DFT results

Ba6Ni5O15 in R32, Se substituting for Ni (site 2 of 3), 1 in 5 / HSE06 (remark: doubtful: it includes the strain energy of another functional's geometry) / energy of substitution: -0.81 eV
In₂GaNSb₂ in P3m1, (112̄0) surface, 8.2 Å film / r2SCAN / mean nearest-neighbour distance: 2.399 angstrom / film thickness measured between the outermost atomic centers: 7.654 angstrom / shortest nearest-neighbor distance: 2.091 angstrom
LaAgCuGe₂ in I4̄m2, (1 0 0) surface, 4.3 Å film / LDA (remark: doubtful: it includes the strain energy of another functional's geometry) / surface energy γ: 1.36 J m-2
Ga2PSb in I-42d / PBEsol / ΔHf: -0.24 eV/atom
ZrTi6VN4 in Amm2, neutral N vacancy (next to 5 Ti and 1 V), 24-atom cell / PBEsol / DOS within ~0.4 eV of EF: 0.662 states/eV per atom
La2WMoC3 in Cm / PBEsol / DOS within ~0.2 eV of EF: 0.409 states/eV per atom / VRH shear modulus G: 78.75 GPa / Young's modulus (Voigt–Reuss–Hill average): 199.4 GPa / Poisson's ratio (Voigt–Reuss–Hill average): 0.266 / longitudinal wave speed cL in a polycrystal: 5.299 km/s / polycrystalline transverse sound velocity: 2.992 km/s
CaCu2O3 in Pmmn, Sb substituting for Cu, 1 in 16 / SOGGA / DOS within ~0.4 eV of EF: 0.319 states/eV per atom
SrAu₂ZnGa in I4̄m2, (1 0 0) surface, 6.4 Å film / PET-OMat-S (machine-learned potential) / surface energy γ: 0.69 J m-2
NaBaAgSnSe₄ in I4̄, (1 0 0) surface, 11.1 Å film / N12-SX / ionization potential: 5.97 eV
Cs4Re6Se13 in C2/c, Os substituting for Re (site 2 of 3), 1 in 12 / HSE06 / calculated widest band gap in the vicinity of the Fermi level: 1.018 eV / calculated highest occupied to lowest unoccupied eigenvalue gap: 1.018 eV / net spin magnetisation per cell: 1 μ_B / maximum local spin moment: 0.265 μ_B
RuCu2O5 in C2/m, neutral Cu-on-Ru antisite, 32-atom cell / PBEsol / DOS within ~0.4 eV of EF: 0.614 states/eV per atom
BaLaPd₂P₂ in P3̄m1, (112̄0) surface, 8.4 Å film / r2SCAN+SOC (remark: doubtful: it includes the strain energy of another functional's geometry) / surface energy γ: 1.13 J m-2